* Cd5Zn2Se3Te4 [P1], Mg substituting for Cd (site 5 of 5), 1 in 10: HSE06 substitution energy -1.07 eV
* orthorhombic Zr3Ge2SiN8 [Imm2], neutral point defect V_Ge, simulation box of 28 atoms: HISS (remark: doubtful: the cell, or its vacuum, may be too small for this result) calculated largest Eg near the Fermi energy 2.792 eV, calculated highest occupied to lowest unoccupied eigenvalue gap 2.792 eV
* orthorhombic Sr3ZnIn [Cmcm], (001) surface, 8.5 Å thick layer: PET-OMat-S (machine-learned potential) surface energy 0.40 J/m^2
* rhombohedral LiLa2FeO6 [R-3], point defect Au_Li, 1 of 4 replaced: HISS (remark: not the ground state; doubtful) calculated largest Eg near the Fermi energy 2.682 eV
* 6H-BaFeO3: HSE06 electronic DOS in a window of about ±0.4 eV centered on the Fermi energy 0.151 states/eV per atom, spin polarisation of the electronic states near the Fermi level 96.91 %, largest atomic spin magnetic moment 4.074 μB
* Sc2Pd2Pb [P4/mbm]: r²SCAN B0 103 GPa
* Mn3Fe4Pd3Ni4 [P4mm], Cu substituting for Ni (site 4 of 4), 25% Cu: PBEsol electronic DOS in a window of about ±0.4 eV centered on the Fermi energy 0.914 states/eV per atom, spin polarisation of the electronic states near the Fermi level -41.59 %, cell spin magnetic moment 24.83 μB, largest atomic spin magnetic moment 3.682 μB
* orthorhombic GaAlS3 [Cmc2_1], atomically thin sheet, thickness 1 layer: PET-OMat-S+D3(BJ) (machine-learned potential) energy of cleavage 0.33 J/m^2
* cubic PdAl2 [Fm-3m], point defect Ru_Al, 1 of 32 replaced: MS1 (remark: doubtful) electronic DOS in a window of about ±0.4 eV centered on the Fermi energy 0.389 states/eV per atom
* monoclinic YSc4InN6 [Pm], neutral point defect V_N (next to 1 In and 5 Sc), 24 atoms per supercell, pure elements as reference: HSE06 (remark: doubtful: it includes the strain energy of another functional's geometry) formation energy E_f 3.30 eV
* orthorhombic Ti2Pd3 [Cmcm], (100) surface, 14.1 Å thick layer: r²SCAN WF 4.76 eV
* orthorhombic MnCoAlB2 [Amm2], (010) surface, 8.7 Å thick layer: HSE06 WF 4.91 eV
* AlGa3Ti2O10 [Cm]: PBEsol formation energy -2.56 eV per atom
* cubic CaAlF6 [Fm-3m], neutral point defect Ca_Al, 32 atoms per supercell, pure elements as reference: LDA (remark: doubtful: it includes the strain energy of another functional's geometry) formation energy E_f 5.87 eV
* rock-salt GaTe [Fm-3m], Cd substituting for Ga, 1 in 16: HSEsol electronic DOS in a window of about ±0.4 eV centered on the Fermi energy 0.323 states/eV per atom
* Sb2S3 [P-1], Br substituting for S (site 1 of 6), 1 in 24: r²SCAN+rVV10 substitution energy 0.45 eV